PW6B95-D3(BJ)//ωB97X-D3(BJ) predicts that the vapor-phase conversion of Si(CH₃)₃(OCH₃) and Al(CH₃)₃ into Si(CH₃)₄ and Al(CH₃O)(CH₃)₂ by exchange of ligands (remark: not checked against measurements) has a ΔH of reaction at 298 K of -37.8 kJ mol⁻¹.
rev-vdW-DF2 predicts that an ordered monolayer of the amine C18H39N (R-NH2 → RNH2*, R = octadecyl) on Ni(111) (clean surface) (molecular coverage 3.85 nm⁻², 1 per periodic cell) (remark: not checked against measurements; uncertain by about 0.2 μB) has a coating-induced spin moment change of the ferromagnetic slab of -0.2 μB per molecule.
LAK on r2SCAN geometries predicts that a Ga atom (bonded to 4 O and 1 H; to 5 O without the defect; 1.56 Å from the defect) at an O vacancy holding one H (charge -1; as H on metal; the missing O was bonded to 2 In and 1 Ga; nearest metals Ga at 1.6 Å, In at 1.6 Å, In at 2.8 Å, Ga at 3.2 Å and Zn at 3.5 Å) in amorphous mixed oxide of indium, gallium and zinc in the atomic proportions 2:1:2 (remark: such values missed their lab check; a learned potential made the glass; it may ionize in a larger cell; metals trap two of the electrons, and in HSE06 such forms are almost never as stable as charge +1) has a nuclear quadrupole coupling constant C_Q of ⁷¹Ga of 15.3 MHz.
rev-vdW-DF2 predicts that the reaction cyclo[CH2CH2CH2CHCHCH]* → chd* + H* on Si-terminated hexagonal MoSi2(10-11) (chd: 1,3-cyclohexadiene) (remark: not checked against measurements) has a surface reaction energy ΔE, each adsorbate in its own cell of -0.16 eV.